Within RPBE//r2SCAN+rVV10, the reaction Ge-O-H* + AlMe3 → Ge-O-AlMe2* + CH4 (next cycle's ligand exchange; following O-H* + GeCl4 → O-GeCl3* + HCl and then O-GeCl3* + H2O → O-GeCl2(OH)* + HCl and then O-GeCl2(OH)* + H2O → O-GeCl(OH)2* + HCl and then O-GeCl(OH)2* + H2O → O-Ge(OH)3* + HCl; the grafted Ge is bonded to one O of the surface) on α-cristobalite SiO2(101) surface with 4.9 single silanol groups/nm² (1.63 nm² supercell) (remark: r2SCAN+rVV10 missed its lab check on barriers) is found to have an activation barrier (from the adsorbed state) of 0.53 eV, a transition-state energy (relative to the separated reactants) of 0.21 eV and a reverse barrier (from the adsorbed products) of 1.54 eV.